Simulation summary

## Cl-terminated α-cristobalite SiO2(101) (4.9 Cl/nm²), reaction BuSH → SBu* + H* (by S-H scission, opening one of the surface's Si-O bonds; BuSH = butanethiol), 1.63 nm² supercell
r2SCAN+rVV10 results
dTS(H–O) of the bond formed in the reaction: 1.03 Å
dTS(S–Si) of the bond formed in the reaction: 2.26 Å
dTS(S–H) of the bond cleaved in the reaction: 1.91 Å
dTS(O–Si) of the bond cleaved in the reaction: 2.04 Å
lower bound on the magnitude of the imaginary vibrational frequency at the transition state: 52 cm-1